Hf3Zr3PtLi [R3] by GGA-PBEsol → lowest zone-centre optic mode frequency (negative when imaginary) 51.29 cm⁻¹
HfAsO4F [C2/m] by SevenNet-0 (machine-learned potential) → lowest zone-centre optic mode frequency (negative when imaginary) 78.26 cm⁻¹
Nb11Cr [Cmmm] by PET-OMat-S (machine-learned potential) → lowest zone-centre optic mode frequency (negative when imaginary) 100.3 cm⁻¹
C4H12Cl2CoN20 [P4nc], at 8 GPa by r²SCAN → lowest zone-centre optic mode frequency (negative when imaginary) 68.73 cm⁻¹
Ni3O [P6322] by r²SCAN (remark: doubtful) → lowest zone-centre optic mode frequency (negative when imaginary) -86.17 cm⁻¹
Sr2IrH5 [I4mm] by MACE-MPA-0 (machine-learned potential) → lowest zone-centre optic mode frequency (negative when imaginary) 100.1 cm⁻¹
Sn2NbS6, sheet by r²SCAN → lowest zone-centre optic mode frequency (negative when imaginary) -29.56 cm⁻¹
Y3Cu2Au [P4/mmm] by PET-OMat-S (machine-learned potential) → lowest zone-centre optic mode frequency (negative when imaginary) 55.60 cm⁻¹
CaMgOS [P63mc] by MACE-MPA-0 (machine-learned potential) → lowest zone-centre optic mode frequency (negative when imaginary) 98.00 cm⁻¹
Au2InBi2 [P21/m] by SevenNet-0 (machine-learned potential) (remark: doubtful: it relaxed to a cell whose proportions differ from the given one's by over 8%) → lowest zone-centre optic mode frequency (negative when imaginary) 14.55 cm⁻¹
CaCd2P2 [P-3m1] by GGA-PBEsol → lowest zone-centre optic mode frequency (negative when imaginary) 76.12 cm⁻¹
CoAgCuAl [Pmmm] by EAM (force field) (remark: doubtful: it relaxed to a cell whose proportions differ from the given one's by over 8%) → lowest zone-centre optic mode frequency (negative when imaginary) 120.2 cm⁻¹